Simulation summary

Mo(110) (clean surface), reaction MoOCl4 → MoOCl3* + Cl*, 10 Pa gas pressure, 1.12 nm² cell / transition-state theory on r2SCAN+rVV10 (remark: this method missed its lab check on sticking probabilities; a lower, reacted state exists; an upper limit; no saddle was found) / log10 of the reaction probability per surface collision at 250 °C: 0.0
gas-phase reaction Hf(CH3O)3Cp + HOSiH2OSiH2OH → Hf(OSiH2OSiH2OH)(CH3O)3 + CpH, second reactant: a molecular model of a pair of neighbouring silanols; surface modeled: silica / transition-state theory with Eckart tunneling on ωB97M-V//ωB97X-D3(BJ) (remark: not checked against measurements; a proton relay through the neighboring OH wasn't searched, and can be far lower; another of the model's groups binds in the highest saddle, which may lie too low) / log10 of the reaction efficiency k/k_coll at 100 °C in the high-pressure limit: -7.0 / log10 of the reaction efficiency k/k_coll at 200 °C in the high-pressure limit: -7.2 / log10 of the reaction efficiency k/k_coll at 300 °C in the high-pressure limit: -7.2 / log10 of the reaction efficiency k/k_coll at 400 °C in the high-pressure limit: -7.2
the gas-phase ligand exchange BCl3 + Si2H6 → BHCl2 + SiH3SiH2Cl / transition-state theory with Eckart tunneling on ωB97M-V//ωB97X-D3(BJ) (remark: not checked against measurements) / log10 of the reaction efficiency k/k_coll at 100 °C in the high-pressure limit: -17.9 / log10 of the reaction efficiency k/k_coll at 200 °C in the high-pressure limit: -15.1 / log10 of the reaction efficiency k/k_coll at 300 °C in the high-pressure limit: -13.3 / log10 of the reaction efficiency k/k_coll at 400 °C in the high-pressure limit: -12.0
NH2/NH-terminated amorphous Si3N4 (4.3 NH2/nm², 4.3 NH/nm²), reaction [C5H7O2]* + Mo(C6H6)2 → [C5H7O2]Mo(C6H6)* + C6H6 at a full inhibitor layer of acetylacetone (enol) (bound by Hacac + NH2* → C5H7O2* + NH3; 3.4 per nm²), 10 Pa gas pressure, 1.16 nm² cell / transition-state theory on r2SCAN+rVV10 (remark: not checked against measurements; a structure isn't fully relaxed; from a constrained structure, not a true saddle; its edge-sharing tetrahedra may be unusually reactive; one patch of a glass that a learned potential made; the slab has a lower form; the top may be a constrained point on the way into the layer; with estimated vibrations) / log10 of the reaction probability per surface collision at 250 °C: -15.7
addition channel of the gas-phase MoOF4 + H2O reaction leading to Mo(OH)2F4 / transition-state theory with Eckart tunneling on ωB97M-V//ωB97X-D3(BJ) (remark: not checked against measurements; may be far slower at low pressure) / log10 of the reaction efficiency k/k_coll at 100 °C in the high-pressure limit: -19.1 / log10 of the reaction efficiency k/k_coll at 200 °C in the high-pressure limit: -16.0 / log10 of the reaction efficiency k/k_coll at 300 °C in the high-pressure limit: -13.9 / log10 of the reaction efficiency k/k_coll at 400 °C in the high-pressure limit: -12.4
clean (100) surface of TiN, reaction [C5H9O2]* + MoO2Cl2 → Cl* + [C5H9O2]MoO2Cl* at a full inhibitor layer of pivalic acid (bound by tBuCOOH → C5H9O2* + ½ H2; 3.9 per nm²), 10 Pa gas pressure, 1.78 nm² cell / transition-state theory on r2SCAN+rVV10 (remark: not checked against measurements; from a constrained structure, not a true saddle; its electronic state is in doubt; the reference layer relaxed to a lower form; with estimated vibrations) / log10 of the reaction probability per surface collision at 400 °C: -25.2
gas-phase reaction Ru(EtCp)2 + SiH(NH2)3 → RuH(EtCp) + Si(NH2)3(cyclo[C(CH2CH3)CHCHCHCH]), second reactant: a molecular model of a hydride on nitride; surface modeled: silicon nitride / transition-state theory with Eckart tunneling on ωB97M-V//ωB97X-D3(BJ) (remark: not checked against measurements; in ωB97M-V at 300 °C it's limited by the products' separation, so only an upper bound; another of the model's groups binds in the highest saddle, which may lie too low) / log10 of the reaction efficiency k/k_coll at 100 °C in the high-pressure limit: -47.2 / log10 of the reaction efficiency k/k_coll at 200 °C in the high-pressure limit: -36.7 / log10 of the reaction efficiency k/k_coll at 300 °C in the high-pressure limit: -29.9 / log10 of the reaction efficiency k/k_coll at 400 °C in the high-pressure limit: -25.2
SiH(CH3)3 + N2H4 → Si(CH3)3(NHNH2) + H2 (gas-phase protonolysis) / transition-state theory with Eckart tunneling on ωB97M-V//ωB97X-D3(BJ) (remark: this method missed its lab check on rates) / log10 of the reaction efficiency k/k_coll at 100 °C in the high-pressure limit: -27.6 / log10 of the reaction efficiency k/k_coll at 200 °C in the high-pressure limit: -22.9 / log10 of the reaction efficiency k/k_coll at 300 °C in the high-pressure limit: -19.8 / log10 of the reaction efficiency k/k_coll at 400 °C in the high-pressure limit: -17.5
gas-phase reaction MoO2Br2 + Si(OH)2(OSiH3)2 → MoO(OSi(OH)(OSiH3)2)(OH)Br2, second reactant: a molecular model of a geminal silanol; surface modeled: silica / transition-state theory with Eckart tunneling on ωB97M-V//ωB97X-D3(BJ) (remark: not checked against measurements) / log10 of the reaction efficiency k/k_coll at 100 °C in the high-pressure limit: -16.2 / log10 of the reaction efficiency k/k_coll at 200 °C in the high-pressure limit: -14.6 / log10 of the reaction efficiency k/k_coll at 300 °C in the high-pressure limit: -13.5 / log10 of the reaction efficiency k/k_coll at 400 °C in the high-pressure limit: -12.7
addition channel of the gas-phase MoO2Cl2 + HCl reaction leading to MoO(OH)Cl3 / transition-state theory with Eckart tunneling on ωB97M-V//ωB97X-D3(BJ) (remark: not checked against measurements; part of the path wasn't followed, so the barrier may be higher; may be far slower at low pressure) / log10 of the reaction efficiency k/k_coll at 100 °C in the high-pressure limit: -13.4 / log10 of the reaction efficiency k/k_coll at 200 °C in the high-pressure limit: -11.5 / log10 of the reaction efficiency k/k_coll at 300 °C in the high-pressure limit: -10.2 / log10 of the reaction efficiency k/k_coll at 400 °C in the high-pressure limit: -9.3
the gas-phase oxidative addition RhCl(CO)2 + Si2H6 → Rh(SiH3)2Cl(CO)2 / transition-state theory with Eckart tunneling on ωB97M-V//ωB97X-D3(BJ) (remark: this method missed its lab check on rates; in ωB97M-V at 300 °C it's limited by collisions, so only an upper bound; overstated, as the saddle lies below the reactants; may be far slower at low pressure) / log10 of the reaction efficiency k/k_coll at 100 °C in the high-pressure limit: 0.0 / log10 of the reaction efficiency k/k_coll at 200 °C in the high-pressure limit: 0.0 / log10 of the reaction efficiency k/k_coll at 300 °C in the high-pressure limit: -0.1 / log10 of the reaction efficiency k/k_coll at 400 °C in the high-pressure limit: -0.3
gas-phase reaction Hf(CH3O)(MeCp)2(CH3) + cyclo[OSiH2OSiH2] → Hf(OSiH2OSiH2OCH3)(MeCp)2(CH3), second reactant: a molecular model of a siloxane ring of two Si; surface modeled: silica / transition-state theory with Eckart tunneling on ωB97M-V//ωB97X-D3(BJ) (remark: not checked against measurements; in ωB97M-V at 300 °C it's limited by collisions, so only an upper bound; overstated, as the saddle lies below the reactants) / log10 of the reaction efficiency k/k_coll at 100 °C in the high-pressure limit: 0.0 / log10 of the reaction efficiency k/k_coll at 200 °C in the high-pressure limit: 0.0 / log10 of the reaction efficiency k/k_coll at 300 °C in the high-pressure limit: 0.0 / log10 of the reaction efficiency k/k_coll at 400 °C in the high-pressure limit: -0.2